Computed values

Task: estimate the PET-OMat-S (machine-learned potential) result for monoclinic La6GeTe3S2 (C2/m, No. 12) (+2.4% [010] uniaxial strain).
Answer: volume 31 Å³/atom

Task: estimate the r2SCAN meta-GGA result for monoclinic ordered MnSi0.5Ge0.5 (P21, No. 4) (remark: doubtful).
Answer: volume 13 Å³/atom

Q: What does r2SCAN meta-GGA give for W6PtCu (P4/mmm)?
A: The volume is 15 Å³/atom.

Q: What does DFT (PBEsol) give for monoclinic Hg2Mg4S2Te3Se (Cm, No. 8)?
A: The volume is 29 Å³/atom.

Q: What does PET-OMAD-S (machine-learned potential) give for Ca4Zn2N2BiSb (P4/mmm) (P4/mmm order with 100% unlike pairs)?
A: The volume is 20 Å³/atom.

Task: estimate the PET-MAD-S 1.6 (machine-learned potential) result for tetragonal ordered Ge0.5Sn0.5HfC (I-4m2, No. 119) (remark: doubtful: it relaxed to a cell whose proportions differ from the given one's by over 8%).
Answer: volume 19 Å³/atom

Q: What does r²SCAN+rVV10 give for trigonal Mn2MoS2Se4 (P3m1, No. 156)?
A: The volume is 20 Å³/atom.

Q: What does optB86b-vdW give for rhombohedral Nb3Mo3SnGe (R3, No. 146)?
A: The volume is 17 Å³/atom.

Q: What does DFT (PBEsol) give for tetragonal La4Sn2O (I4/mmm, No. 139)?
A: The volume is 29 Å³/atom.

Q: What does DFT (PBEsol) give for tetragonal Pb2BiTaO6 (P4/mmm, No. 123)?
A: The volume is 15 Å³/atom.

Task: estimate the r2SCAN meta-GGA result for tetragonal MoPt3Cu2 (P4/mmm, No. 123).
Answer: volume 14 Å³/atom

Task: estimate the r2SCAN meta-GGA result for tetragonal NiIrCu6 (P4/mmm, No. 123) ((001) biaxial strain, ε = +2%).
Answer: volume 12 Å³/atom

Task: estimate the DFT (PBEsol) result for stannite copper cadmium germanium selenide (I-42m, No. 121).
Answer: volume 23 Å³/atom

Q: What does PET-OMat-S (machine-learned potential) give for tetragonal ordered Hf0.5Ti1.5N (P4mm, No. 99)?
A: The volume is 13 Å³/atom.

Task: estimate the PBEsol+D3(BJ) result for CaAuZn2Ga (I4mm).
Answer: volume 18 Å³/atom

Task: estimate the r2SCAN meta-GGA result for tetragonal Ca2MgPt4Ge3 (P-4m2, No. 115).
Answer: volume 19 Å³/atom

Q: What does MACE-MPA-0 (machine-learned potential) give for rhombohedral Ag5Ge (R32, No. 155)?
A: The volume is 18 Å³/atom.

Task: estimate the MEAM (force field) result for CrNi3 (Pmmm).
Answer: volume 11 Å³/atom

Q: What does DFT (PBEsol) give for tetragonal Ba2HfO4 (I4/mmm, No. 139)?
A: The volume is 16 Å³/atom.

Task: estimate the r2SCAN meta-GGA result for hexagonal Sr9Te2SeC9 (P-62m, No. 189).
Answer: volume 24 Å³/atom

Task: estimate the DFT (PBEsol) result for tetragonal Ta3Pb (I-42m, No. 121).
Answer: volume 20 Å³/atom

Task: estimate the rVV10 result for triclinic C8H8O2Te2 (P-1, No. 2).
Answer: volume 11 Å³/atom

Task: estimate the r2SCAN meta-GGA result for tetragonal SrLaFe2O5 (P4/mmm, No. 123).
Answer: volume 13 Å³/atom

Task: estimate the WC result for CuAu-ordered GaP0.5As0.5.
Answer: volume 22 Å³/atom